Computed values

We ran ωB97M-V/SMD//B3LYP-D4 with no outer waters on aqueous C2H4O7P2⁴⁻ (singlet, protonated at alcohol O; ligand, in any protonation state: 1-hydroxyethane-1,1-diphosphonate) and found that its intrinsic atomic orbital (IAO) charge of the most negative donor atom is -1.23 e and its most positive IAO partial charge among the hydrogen atoms is 0.375 e. We ran r²SCAN on the (111) CTB in cubic aluminum arsenide in F-43m (a rotation twin, under 2% compressive biaxial strain in the plane) (remark: not checked against measurements) and found that its planar fault energy is 6.8 mJ/m². We ran r2SCAN+rVV10 in VASP on MoF6 adsorbed on Ru(0001), with a full layer of H in fcc hollows (coverage 0.99 per nm², intact) (remark: not checked against measurements) and found that its E_ads (negative for stable adsorption) is -0.59 eV. We ran B2GP-PLYP-D3(BJ)//ωB97X-D3(BJ) on the gas-phase ion-pair formation e⁻ + nPrNH2 → NH2CH2CH2⁺ (rearranged) + CH3⁻ + e⁻ (parent molecule: propylamine) (remark: not checked against measurements) and found that its thermodynamic energy threshold E_thr at 0 K is 8.93 eV.